Computed values

Si(100)-2×1 surface saturated with H–Si–Si–NH2 dimers, all oriented the same way within a row, surface Si atom (bonded to N and Si, and to 2 O of the adsorbate; 0.9 Å below the adsorbate-free surface's top heavy atom) beside reacted RuO4 (split into ORu (on Si) and 3 × O (on Si)), at a coverage of 0.85/nm²
functional: r²SCAN+rVV10
remark: other products may be lower
silicon–nitrogen bond length: 1.71 angstrom
length of the Si–Si bond: 2.37 angstrom
minimum Si–O bond distance to the adsorbed species: 1.63 angstrom
longest surface–adsorbate Si–O bond: 1.65 angstrom